Computed values

DFT (r2SCAN) predicts that Na₃CmO₄ [#69] has a Cm–O nearest-neighbor distance of 2.00 Å and a Na–O nearest-neighbor distance of 2.35 Å.